Calculated properties

Formula & Space group & System & Functional & Remark & VBM depth below vacuum [eV] \\
\hline
CrTl$_2$NaCl$_6$ & P$\bar{3}$m1 & (11$\bar{2}$0) surface plane, 6.9 Å thick layer & GGA-PBEsol & - & 5.98 \\
copper(II) tetracyanoborate & - & N-site P (site 1 of 3) in a sheet, 1 out of 8 & DFT-LDA & doubtful & 6.93 \\
WMoS2Te2 & - & sheet & MS-B86bl & doubtful & 4.33 \\
TiLu$_2$MgO$_6$ & P2$_1$/c & (0 1 0) surface plane, 8.3 Å thick layer & r2SCAN+rVV10 & - & 6.25 \\
Ba2TbSbO6 & Fm-3m & (110) surface, 6.0 Å film & HSE & - & 5.78 \\
Na$_3$Fr$_2$Br$_5$ & C2/m & (0 1 0) surface plane, 9.3 Å thick layer & HSE & - & 6.63 \\
CsRb2LaF6 & C2/m & (010) surface, 14.0 Å film & HSEsol & - & 8.28 \\
ordered Mg$_{0.2}$Cd$_{0.8}$O & I4/mmm & (1 1 0) surface plane, 6.9 Å thick layer & HISS & doubtful: this k-mesh is coarse for a metal & 5.63 \\
Pb3SSe2 & P21/m & (010) surface, 8.5 Å film & HSE & - & 5.00 \\
LaCaAsSe & R3m & (11$\bar{2}$0) surface plane, 8.6 Å thick layer & r²SCAN & - & 3.96 \\
Zn$_2$MgSSe$_2$ & Imm2 & (0 1 0) surface plane, 10.0 Å thick layer & N12 & - & 5.65 \\
CoI$_3$ & R$\bar{3}$ & 2D form, number of layers: 1 & r²SCAN & - & 5.73 \\